DFT results

r2SCAN ΔSCF on HSE06 geometries gives an Al atom (bonded to 5 O at 1.74 to 2.06 Å; 3.5 Å from the defect's centre; 2.1 Å into the amorphous Al2O3 from the interface) at an O vacancy with added S (charge +4; 1.3 Å into the amorphous In3GaZn2O8 from the interface) in a stack of amorphous In3GaZn2O8 capped with amorphous Al2O3 (remark: atoms' shifts narrowly missed their lab check; one small model of the interface; includes a wider rearrangement of the stack; atoms move off their sites; the passivant doesn't stay bonded at the defect; the frozen core made Al's shifts 12% off in test molecules) a ΔBE(Al 2p) vs. the interior mean of defect-free amorphous Al2O3 of 1.73 eV.
r2SCAN ΔSCF on HSE06 geometries gives an Al atom (bonded to 3 O at 1.75 to 1.78 Å and 1 N at 1.84 Å; bonded to the added N; 1.7 Å into the amorphous Al2O3 from the interface) at an O vacancy with 2 N in place of 2 O beside it (charge +2; 0.6 Å into the amorphous Al2O3 from the interface) in a stack of amorphous InGaZnO4 capped with amorphous Al2O3 (remark: atoms' shifts narrowly missed their lab check; one small model of the interface; includes a wider rearrangement of the stack; an unsure alignment; atoms move off their sites; the frozen core made Al's shifts 12% off in test molecules) a ΔBE(Al 2p) vs. the interior mean of defect-free amorphous Al2O3 of -0.13 eV.
r2SCAN ΔSCF on HSE06 geometries gives an Al atom (bonded to 5 O at 1.86 to 1.98 Å; 1.8 Å from the defect's centre; 4.8 Å into the amorphous Al2O3 from the interface) at an O vacancy (charge 0; 4.3 Å into the amorphous Al2O3 from the interface) in a stack of Al2O3/Si(001) stack (remark: atoms' shifts narrowly missed their lab check; one small model of the interface; the frozen core made Al's shifts 12% off in test molecules) an Al 2p core-level shift relative to the same atom in the defect-free structure of -0.18 eV.
HSE06 ΔSCF on r2SCAN geometries gives Al_C-S_C in diamond (C) (charge -1, atom: Al with 3 C at 1.74 to 1.75 Å and 1 S at 1.99 Å, part of the defect) (remark: such values missed their lab check, which had only other elements; one k-point can split like atoms by about 0.3 eV) an Al 2p BE shift referenced to the aluminum-on-carbon defect with charge -1 of 0.62 eV.
PBEsol ΔSCF on HSE06 geometries predicts that an Al atom (bonded to 5 O at 1.80 to 1.92 Å; 2.3 Å from the defect's centre; 2.1 Å into the amorphous Al2O3 from the interface) at an O vacancy with added F (charge +1; 2.1 Å into the amorphous Al2O3 from the interface) in a stack of amorphous InGaZn4O7 capped with amorphous Al2O3 (remark: atoms' shifts narrowly missed their lab check; one small model of the interface; the frozen core made Al's shifts 12% off in test molecules) has a ΔBE(Al 2p) vs. the interior mean of defect-free amorphous Al2O3 of 0.09 eV, an initial-state component of the Al 2p binding-energy shift, referenced to the average peak position inside the pristine a-Al2O3 of 0.20 eV and a core-hole relaxation contribution to the Al 2p chemical shift vs. the defect-free a-Al2O3 interior average of -0.11 eV.
HSE06 ΔSCF on r2SCAN geometries gives Ca_La-V_O in rhombohedral perovskite LaAlO3 (charge +1, atom: Al with 5 O at 1.77 to 1.87 Å, 2.1 Å from the defect) (remark: such values missed their lab check, which had only other elements) an Al 2p core-level shift (CLS) referenced to the ideal bulk crystal of 0.20 eV.
PBEsol ΔSCF on HSE06 geometries predicts that an Al atom (bonded to 5 O at 1.83 to 1.95 Å and 1 F at 2.10 Å; bonded to the added F; 2.3 Å into the amorphous Al2O3 from the interface) at a Ga dangling bond (backed by two As and one O) with added F (charge 0; at the interface) in a stack of Al2O3 on the cation-terminated In0.5Ga0.5As(001) surface (remark: atoms' shifts narrowly missed their lab check; one small model of the interface; the alloy is an ordered stand-in; the frozen core made Al's shifts 12% off in test molecules) has a ΔBE(Al 2p) vs. the interior mean of defect-free amorphous Al2O3 of -0.33 eV, an initial-state component of the Al 2p binding-energy shift, referenced to the average peak position inside the pristine a-Al2O3 of -0.20 eV and a core-hole relaxation contribution to the Al 2p chemical shift vs. the defect-free a-Al2O3 interior average of -0.13 eV.
PBEsol ΔSCF on r2SCAN geometries gives the Te_As defect in cubic AlAs (charge +1, atom: Al with 3 As at 2.43 Å and 1 Te at 2.69 Å, 2.7 Å from the defect) (remark: such values missed their lab check, which had only other elements; one k-point can split like atoms by about 0.3 eV) an Al 2p core-level shift (CLS) referenced to the ideal bulk crystal of 0.53 eV.
LAK ΔSCF on r2SCAN geometries predicts that an Al atom (bonded to 1 O at 1.93 Å and 7 Ti at 2.74 to 3.10 Å; 3.1 Å from the defect's centre; in the electrode's outer plane) at a Ti vacancy (in the electrode's outer plane) in a stack of amorphous HfO2 between Ti3AlC(001) electrodes (remark: atoms' shifts narrowly missed their lab check; one small model of the interface; the stack's own moments are left out; the frozen core made Al's shifts 12% off in test molecules) has an Al 2p core-level shift relative to the same atom in the defect-free structure of -0.21 eV.
r2SCAN ΔSCF on HSE06 geometries predicts that an Al atom (bonded to 5 O at 1.74 to 1.90 Å; 2.5 Å from the defect's centre; 4.8 Å into the amorphous Al2O3 from the interface) at an O vacancy (charge +2; 3.7 Å into the amorphous Al2O3 from the interface) in a stack of amorphous Al2O3 on amorphous SiO2 (remark: atoms' shifts narrowly missed their lab check; one small model of the interface; includes a wider rearrangement of the stack; the frozen core made Al's shifts 12% off in test molecules) has a ΔBE(Al 2p) vs. the interior mean of defect-free amorphous Al2O3 of 0.94 eV.
HSE06 ΔSCF predicts that an Al atom (bonded to 4 N at 1.87 to 1.89 Å; 1.9 Å from the defect's centre; 1.4 Å into the Al0.25Ga0.75N from the interface at the N face (000-1) of Al0.25Ga0.75N) at an N dangling bond (backed by two Al and one Ga) (charge 0; spin moment 1 μB; 1.0 Å into the Al0.25Ga0.75N from the interface at the N face (000-1) of Al0.25Ga0.75N) in a stack of SiO2 on polar-face Al0.25Ga0.75N (remark: atoms' shifts narrowly missed their lab check; one small model of the interface; the mean of any spin-split line; the frozen core made Al's shifts 12% off in test molecules) has an Al 2p binding energy minus its average over interior sites of the Al0.25Ga0.75N without the defect of -0.03 eV.
r2SCAN ΔSCF on HSE06 geometries gives an Al atom (bonded to 5 O at 1.78 to 1.98 Å; 6.4 Å from the defect's centre; 2.1 Å into the amorphous Al2O3 from the interface) at interstitial H (charge -1; 2.3 Å into the amorphous HfO2 from the interface) in a stack of amorphous Al2O3 capped with amorphous HfO2 (remark: atoms' shifts narrowly missed their lab check; one small model of the interface; the frozen core made Al's shifts 12% off in test molecules) a ΔBE(Al 2p) vs. the interior mean of defect-free amorphous Al2O3 of 0.00 eV.
PBEsol ΔSCF on r2SCAN geometries gives Al_Ti-H_i in rutile (TiO2) (charge 0, atom: Al with 6 O at 1.87 to 1.96 Å, part of the defect) (remark: such values missed their lab check, which had only other elements) an Al 2p BE shift referenced to the aluminum-on-titanium defect with charge -1 of 0.04 eV.
r2SCAN ΔSCF on HSE06 geometries gives an Al atom (bonded to 4 O at 1.73 to 1.86 Å; 1.9 Å from the defect's centre; 0.2 Å into the amorphous InGa3Zn2O8 from the interface) at N on O's site with added H (charge +4; spin moment 2 μB; 0.4 Å into the amorphous InGa3Zn2O8 from the interface) in a stack of amorphous InGa3Zn2O8 capped with amorphous Al2O3 (remark: atoms' shifts narrowly missed their lab check; one small model of the interface; the mean of any spin-split line; includes a wider rearrangement of the stack; an unsure alignment; the frozen core made Al's shifts 12% off in test molecules; includes this model's interface dipole) a ΔBE(Al 2p) vs. the interior mean of defect-free amorphous Al2O3 of 0.22 eV.
PBEsol ΔSCF on HSE06 geometries predicts that an Al atom (bonded to 1 F at 1.73 Å and 4 O at 1.80 to 1.96 Å; bonded to the added F; 1.7 Å into the amorphous Al2O3 from the interface) at an O vacancy with added F (charge +1; 1.4 Å into the amorphous Al2O3 from the interface) in a stack of amorphous Al2O3 on bixbyite In2O3(001) (remark: atoms' shifts narrowly missed their lab check; one small model of the interface; the frozen core made Al's shifts 12% off in test molecules) has a ΔBE(Al 2p) vs. the interior mean of defect-free amorphous Al2O3 of 0.34 eV, an initial-state component of the Al 2p binding-energy shift, referenced to the average peak position inside the pristine a-Al2O3 of 0.33 eV and a core-hole relaxation contribution to the Al 2p chemical shift vs. the defect-free a-Al2O3 interior average of 0.01 eV.
r2SCAN ΔSCF predicts that Al_Si-O_i in 4H-SiC (4H polytype, charge +1, on the Si site with 4 C at 1.88 to 1.89 Å and the C site with 4 Si at 1.88 to 1.90 Å, atom: Al with 1 O at 1.91 Å and 3 C at 1.91 to 1.97 Å, part of the defect) (remark: such values missed their lab check, which had only other elements) has an Al 2p BE shift referenced to the aluminum-on-silicon defect with charge -1 of 1.80 eV, an initial-state contribution to the Al 2p core-level shift relative to substitutional Al on the Si site in charge state -1 of 1.75 eV and a final-state relaxation contribution to the Al 2p BE shift (reference: Al on the Si sublattice at charge -1) of 0.05 eV.
PBEsol ΔSCF on r2SCAN geometries predicts that Hf on Al's site next to O on N's site in wurtzite AlN [P63mc] (charge 0, atom: Al with 1 O at 1.79 Å and 3 N at 1.86 to 1.89 Å, 1.8 Å from the defect) (remark: such values missed their lab check, which had only other elements) has an Al 2p core-level shift (CLS) referenced to the ideal bulk crystal of 0.27 eV.
r2SCAN ΔSCF on HSE06 geometries predicts that an Al atom (bonded to 1 O at 1.79 Å, 1 C at 1.99 Å and 2 Al at 2.57 to 2.59 Å; 1.2 Å from the defect's centre; 1.2 Å into the amorphous Al2O3 from the interface at the C face (000-1) of 4H-SiC) at an O vacancy (charge -1; spin moment 1 μB; 1.8 Å into the amorphous Al2O3 from the interface at the C face (000-1) of 4H-SiC) in a stack of Al2O3 on (0001)-oriented SiC (4H polytype) (remark: atoms' shifts narrowly missed their lab check; one small model of the interface; the mean of any spin-split line; the frozen core made Al's shifts 12% off in test molecules) has an Al 2p core-level shift relative to the same atom in the defect-free structure of -1.99 eV.
HSE06 ΔSCF predicts that an Al atom (bonded to 5 O at 1.78 to 1.96 Å; 3.5 Å from the defect's centre; 2.3 Å into the amorphous Al2O3 from the interface) at interstitial H (charge +1; 1.8 Å into the amorphous Al2O3 from the interface) in a stack of amorphous Al2O3 capped with amorphous ZrO2 (remark: atoms' shifts narrowly missed their lab check; one small model of the interface; the frozen core made Al's shifts 12% off in test molecules) has an Al 2p core-level shift relative to the same atom in the defect-free structure of 0.31 eV.
PBEsol ΔSCF on r2SCAN geometries predicts that C on O's site next to Hf on Al's site in alpha-Al2O3 [R-3c] (charge -1, atom: Al with 1 C at 1.85 Å and 5 O at 1.88 to 2.07 Å, 1.9 Å from the defect) (remark: such values missed their lab check, which had only other elements) has an Al 2p core-level shift (CLS) referenced to the ideal bulk crystal of -1.58 eV.
r2SCAN ΔSCF gives an Al atom (bonded to 5 O at 1.81 to 1.95 Å; bonded to the added O; 3.0 Å into the amorphous Al2O3 from the electrode's outer plane) at interstitial O (1.3 Å outside the electrode's outer plane) in a stack of amorphous Al2O3 layer between (110)-oriented tungsten electrodes with an additional 6.2 oxygen atoms per square nanometre (remark: atoms' shifts narrowly missed their lab check; one small model of the interface; the stack has a lower, rebuilt form; the frozen core made Al's shifts 12% off in test molecules) an Al 2p core-level shift relative to the same atom in the defect-free structure of 0.39 eV.
PBEsol ΔSCF on r2SCAN geometries predicts that Al_La-H_i in hexagonal La2O3 (charge -1, atom: Al with 4 O at 1.78 to 1.82 Å, part of the defect) (remark: such values missed their lab check, which had only other elements) has an Al 2p BE shift referenced to the aluminum-on-lanthanum defect with charge 0 of -0.10 eV.
r2SCAN ΔSCF predicts that Al on Ge's site next to Si on Ge's site in rutile GeO2 [P42/mnm] (charge -1, atom: Al with 6 O at 1.89 to 1.91 Å, part of the defect) (remark: such values missed their lab check, which had only other elements) has an Al 2p BE shift referenced to the aluminum-on-germanium defect with charge -1 of 0.09 eV, an initial-state contribution to the Al 2p core-level shift relative to substitutional Al on the Ge site in charge state -1 of 0.09 eV and a final-state relaxation contribution to the Al 2p BE shift (reference: Al on the Ge sublattice at charge -1) of 0.00 eV.
LAK ΔSCF on r2SCAN geometries predicts that an Al atom (bonded to 3 O at 1.84 to 1.87 Å; 1.6 Å from the defect's centre; 3.6 Å into the amorphous Al2O3 from the electrode's outer plane) at an O vacancy (2.2 Å into the amorphous Al2O3 from the electrode's outer plane) in a stack of TiN(001)/amorphous Al2O3/TiN(001) (remark: atoms' shifts narrowly missed their lab check; one small model of the interface; the stack has a lower, rebuilt form; the frozen core made Al's shifts 12% off in test molecules) has an Al 2p core-level shift relative to the same atom in the defect-free structure of -1.14 eV.